At the PET-MAD-S 1.6+D3(BJ) (machine-learned potential) level, InBN2 (I-42d) shows an elastic constant C44 of 178.9 GPa, a VRH Poisson's ratio of 0.278, a polycrystalline longitudinal sound velocity of 7.940 km/s, a transverse wave speed cT in a polycrystalline solid of 4.402 km/s and a Debye temperature from elastic constants of 690.1 K.

At the SevenNet-l3i5 (machine-learned potential) level, KBiF4 (P4/mmm) shows an elastic constant C44 of 17.17 GPa, a VRH Poisson's ratio of 0.289, a polycrystalline longitudinal sound velocity of 4.070 km/s, a transverse wave speed cT in a polycrystalline solid of 2.219 km/s and a Debye temperature from elastic constants of 287.1 K.

At the SevenNet-0 (machine-learned potential) level, Sr2CaAl (P4mm) (remark: doubtful: it relaxed to a cell whose proportions differ from the given one's by over 8%) shows an elastic constant C44 of 6.09 GPa, a VRH Poisson's ratio of 0.309, a polycrystalline longitudinal sound velocity of 3.188 km/s, a transverse wave speed cT in a polycrystalline solid of 1.677 km/s and a Debye temperature from elastic constants of 163.3 K.

At the SevenNet-l3i5 (machine-learned potential) level, mercury tin chloride (HgSnCl6) (R-3) shows an elastic constant C44 of 5.12 GPa, a VRH Poisson's ratio of 0.372, a polycrystalline longitudinal sound velocity of 2.692 km/s, a transverse wave speed cT in a polycrystalline solid of 1.216 km/s and a Debye temperature from elastic constants of 136.9 K.

According to SevenNet-l3i5 (machine-learned potential), Zr2MoMg (P4/mmm) (remark: doubtful: it relaxed to a cell whose proportions differ from the given one's by over 8%) has an elastic constant C44 of 31.98 GPa, a VRH Poisson's ratio of 0.396, a polycrystalline longitudinal sound velocity of 4.123 km/s, a transverse wave speed cT in a polycrystalline solid of 1.708 km/s and a Debye temperature from elastic constants of 209.3 K.

According to PET-OMat-S (machine-learned potential), SrYPt2Zn2 (P-3m1) has an elastic constant C44 of 20.43 GPa, a VRH Poisson's ratio of 0.353, a polycrystalline longitudinal sound velocity of 3.350 km/s, a transverse wave speed cT in a polycrystalline solid of 1.598 km/s and a Debye temperature from elastic constants of 190.3 K.

According to SevenNet-l3i5 (machine-learned potential), Mg2Pd3Si (R-3m) has an elastic constant C44 of 34.11 GPa, a VRH Poisson's ratio of 0.336, a polycrystalline longitudinal sound velocity of 5.125 km/s, a transverse wave speed cT in a polycrystalline solid of 2.545 km/s and a Debye temperature from elastic constants of 335.4 K.

According to HSE06, Na2Zn2GeSn (P-6m2) has an elastic constant C44 of 19.18 GPa, a VRH Poisson's ratio of 0.205, a polycrystalline longitudinal sound velocity of 3.941 km/s, a transverse wave speed cT in a polycrystalline solid of 2.402 km/s and a Debye temperature from elastic constants of 285.3 K.